First-principles data

1. orthorhombic LaRhIn2 in Cmcm: hybrid DFT (HSE06) DOS near E_F (about ±0.2 eV) 0.338 states/eV per atom
2. orthorhombic Pt4Pd3 in Immm, (010) slab, 9.8 Å film: DFT (r2SCAN) DOS near E_F (about ±0.2 eV) 1.732 states/eV per atom
3. Pt2B in P63/mmc: DFT (r2SCAN) DOS near E_F (about ±0.2 eV) 0.537 states/eV per atom
4. orthorhombic RuCrO4 in Cmmm, (100) slab, 12.6 Å film: r²SCAN+rVV10 (remark: doubtful) DOS near E_F (about ±0.2 eV) 0.316 states/eV per atom, spin polarisation near the Fermi level 64.07 %, largest single-site spin moment (m_max) 2.171 μB
5. Mg4IrPdIn2 in P-6m2, (11-20) surface, 4.6 Å film: DFT-LDA DOS near E_F (about ±0.2 eV) 0.500 states/eV per atom
6. tetragonal SrAg2GaS4 in I-42m: hybrid DFT (HSE06) DOS near E_F (about ±0.2 eV) 0.313 states/eV per atom
7. hexagonal CoAl3 in P6_3/mmc, (0001) slab, 3.7 Å film: rVV10 DOS near E_F (about ±0.2 eV) 0.839 states/eV per atom, spin polarisation near the Fermi level 56.06 %, largest single-site spin moment (m_max) 0.454 μB
8. Au2Ag3 in R-3m, (10-11) surface, 9.9 Å film: SCAN+rVV10 DOS near E_F (about ±0.2 eV) 0.301 states/eV per atom